{"compound": "PtTiSe4", "space_group": "No. 164", "method": "r²SCAN+D3(BJ)-ATM", "average DOS within approximately ±0.4 eV of the Fermi level [states/eV per atom]": 0.252}
{"compound": "MoTiC", "space_group": "No. 156", "method": "DFT (PBE)", "average DOS within approximately ±0.4 eV of the Fermi level [states/eV per atom]": 0.602}
{"compound": "In2Ag9Au", "space_group": "No. 123", "system": "neutral indium vacancy (V(In)), cell size N_atoms = 24", "method": "DFT (PBEsol)", "average DOS within approximately ±0.4 eV of the Fermi level [states/eV per atom]": 0.265}
{"compound": "C15 Zn2Hf", "method": "DFT-LDA", "average DOS within approximately ±0.4 eV of the Fermi level [states/eV per atom]": 0.941}
{"compound": "Rh5Pt3", "space_group": "No. 139", "method": "DFT (PBE)", "average DOS within approximately ±0.4 eV of the Fermi level [states/eV per atom]": 1.616}
{"compound": "Pt2ZnAg", "space_group": "P4/mmm", "system": "Cd substituting for Ag, 1 in 8", "method": "PW91", "average DOS within approximately ±0.4 eV of the Fermi level [states/eV per atom]": 0.403}
{"compound": "PtTe2", "space_group": "P-3m1", "system": "neutral Pt vacancy, 27-atom cell", "method": "DFT (PBEsol)", "average DOS within approximately ±0.4 eV of the Fermi level [states/eV per atom]": 0.434}
{"compound": "PtTi2ZrSi4", "space_group": "No. 6", "system": "germanium-for-silicon substitution (Ge(Si)) (site 1 of 4), 1 in every 16 substituted", "method": "DFT (PBEsol)", "average DOS within approximately ±0.4 eV of the Fermi level [states/eV per atom]": 0.597}
{"compound": "W4ZrHf", "space_group": "No. 216", "method": "DFT (PBE)", "average DOS within approximately ±0.4 eV of the Fermi level [states/eV per atom]": 0.480}
{"compound": "Au3Be4Cd", "space_group": "No. 146", "system": "zinc-for-beryllium substitution (Zn(Be)) (13-fold site), 12.5% Zn doping", "method": "DFT (r2SCAN)", "average DOS within approximately ±0.4 eV of the Fermi level [states/eV per atom]": 0.200}
{"compound": "CaZn2AsBi", "space_group": "No. 156", "system": "neutral zinc vacancy (V(Zn)) (4-fold site), cell size N_atoms = 30", "method": "DFT (PBEsol)", "average DOS within approximately ±0.4 eV of the Fermi level [states/eV per atom]": 0.171}
{"compound": "Ag4GdLi3", "space_group": "No. 229", "method": "LAK", "remark": "doubtful", "average DOS within approximately ±0.4 eV of the Fermi level [states/eV per atom]": 0.483}